Computed values

Crystal  System  Theory  Remark  Result
baddeleyite-type HfO2  lutetium replacing hafnium adjacent to fluorine replacing oxygen, charge 0, on the O site with 3 Hf at 2.04 to 2.14 Å, atom: F with 2 Hf at 2.11 to 2.25 Å, 1 Lu at 2.22 Å and 3 O at 2.50 to 2.74 Å, part of the defect  r2SCAN ΔSCF  such values missed their lab check, which had only other elements  F 1s core-level binding energy shift relative to substitutional F on the O site in charge state +1 -0.34 eV; initial-state term of ΔEB(F 1s) (reference: F on the O site, defect charge +1) -0.39 eV; final-state contribution to the F 1s core-level shift relative to F on the O site in charge state +1 0.05 eV
amorphous gallium-zinc oxide (2:1 Ga:Zn)  O atom (bonded to 3 Ga and 1 Zn; 3.37 Å from the defect) at interstitial H (charge -1; as a hydroxyl; nearest metals Ga at 2.4 Å, Ga at 2.4 Å, Ga at 2.7 Å, Zn at 2.8 Å and Ga at 3.1 Å)  LAK on r2SCAN geometries  such values missed their lab check; a learned potential made the glass; metals trap two of the electrons; includes a lasting rearrangement of the glass  C_Q(¹⁷O) 2.03 MHz
Si40C44H60 model of a-SiC:H at 42 at% H  reaction Si-C + H2S → Si-SH + H-C of one molecule with one Si-C bond, at one 1.89 Å bond picked for a low product, with the attacked Si bonded to 4 C, and the leaving C to 1 H and 3 Si at angles of 84°, 113° and 116° to the bond  r2SCAN+rVV10  this method missed its lab check on reaction energies; the glass is a bond-switching model  ΔG of reaction at 25 °C, 1 bar per gas -0.46 eV; ΔG of reaction at 400 °C, 1 bar per gas 0.16 eV; ΔG of reaction at 900 °C, 1 bar per gas 0.96 eV
α-cristobalite SiO2(101) with a single-silanol density of 4.9 nm⁻²  band of the rock of CH3 bonded to C (mixed with the rock of CH2 bonded to C and N; the 4th highest in wavenumber of 7 such; 3 modes per cell) at the reacting site after the step O-H* + Hf(NEt2)4 → O-Hf(NEt2)3* + HNEt2, 1.6 nm² cell  r2SCAN+rVV10  not checked against measurements; the product may have lower forms  IR intensity per cell with the field normal to the surface 1.3 km/mol